{"compound": "MgCoSiO4", "space_group": "Pnma", "method": "PBE+U", "unit-cell parameter a [angstrom]": 10.28, "lattice parameter b [angstrom]": 6.075, "lattice parameter c [angstrom]": 4.814}
{"compound": "CuSbS2O8", "space_group": "No. 6", "system": "-1.6% biaxial strain in the (001) plane", "method": "PBEsol", "longest Cu–X distance (X = first-shell neighbor) [angstrom]": 2.015, "lattice strain perpendicular to the (001) planes [%]": 0.683}
{"compound": "Mo2SSe3", "system": "2D slab, +3.2% uniaxial strain along a shortest lattice vector", "method": "HSE06@PBE", "calculated energy gap [eV]": 1.99}
{"compound": "VFe2Al", "space_group": "Fm-3m", "method": "MACE-MPA-0 (machine-learned potential)", "average volume per atom [Å3/atom]": 11.7}
{"compound": "Hf3Ti2N5", "space_group": "No. 166", "system": "+2% uniaxial strain along [0001], other dimensions held", "method": "PBE", "mean distance to the closest neighbouring atom [angstrom]": 2.221, "shortest Ti–neighbor distance in the first coordination shell [angstrom]": 2.165, "longest Ti–X distance (X = first-shell neighbor) [angstrom]": 2.221}
{"compound": "PbGe3", "space_group": "No. 186", "method": "PET-MAD-S 1.6 (machine-learned potential)", "lowest Γ-point phonon frequency excluding acoustic modes (imaginary reported as negative) [cm^-1]": 29.26}
{"compound": "BaSrW2O8", "space_group": "No. 82", "method": "LAK", "formation energy [eV/atom]": -2.96}
{"compound": "Cs3SbAsCl9", "space_group": "No. 156", "method": "TPSS", "hole eff. mass (directional harmonic avg.) [mₑ]": 1.231}
{"compound": "ZrOS", "space_group": "No. 216", "method": "HSE06", "calculated Eg (direct) [eV]": 2.588}
{"compound": "MgCoO2", "space_group": "No. 156", "method": "PBE", "remark": "not the ground state; doubtful", "electron effective mass m* [mₑ]": 1.52}
{"compound": "Sn3HfF10", "space_group": "Pmmm", "system": "at 3 GPa", "method": "PBE0@PBE", "calculated Eg (direct) [eV]": 4.138}
{"compound": "Mg2AsTe2", "space_group": "P63/mmc", "system": "at 3 GPa", "method": "PBEsol", "electronic DOS in a window of about ±0.2 eV centered on the Fermi energy [states/eV per atom]": 0.645}